Calculated properties

Ba$_2$PbHf$_3$O$_9$ (space group P4/mmm) was studied in HSE06, where its theoretical smallest direct gap equals 4.622 eV.
Within WC, ordered Mg$_{0.5}$Zn$_{0.5}$GeO$_3$ (space group R3) (biaxially strained by +2% in the (0001) plane) is found to have a theoretical smallest direct gap of 2.769 eV.